When LuPt₂B (11-22) (space group No. 180) is calculated with r²SCAN, the surface energy γ is 1.87 J/m2.

We ran r²SCAN+rVV10 on magnesium dichloride (space group No. 229) and found that its total magnetic moment per atom is 0.00 μB per atom.

We ran r²SCAN+rVV10 on Ti₂ON₂ (space group No. 36) and found that its G is 30 GPa and its Young's modulus E is 80 GPa.

We ran r²SCAN+rVV10 on Cs2NaAsBr6 (space group Fm-3m) and found that its crystal density is 4.22 g/cm^3, its energy above the convex hull of competing phases is 25 meV per atom and its atomization energy per atom is 2.87 eV/atom.

When Ca2Pt2Si (space group C2/c) is calculated with r²SCAN+rVV10, the particle elongation (Gibbs–Wulff construction) is 1.04, the flatness of the Wulff polyhedron is 1.08, the surface area fraction of the dominant form on the equilibrium crystal shape is 20 %, the ⟨γ⟩_Wulff is 1.22 J/m2, the ΔEf (5 nm particle) is -0.863 eV/atom and the Wadell sphericity of the Wulff polyhedron is 0.96.

When Mg4TeSe3 (space group P-43m) is calculated with r²SCAN+rVV10, the G is 16 GPa and the Young's modulus E is 43 GPa.

When Sr₃InO (210) (space group No. 221) is calculated with r²SCAN, the electron work function is 2.64 eV.

We ran r²SCAN+U on a neutral V vacancy in CuV2O6 (space group P-1) and found that its change in total cell magnetization due to one vacancy is 1 μB.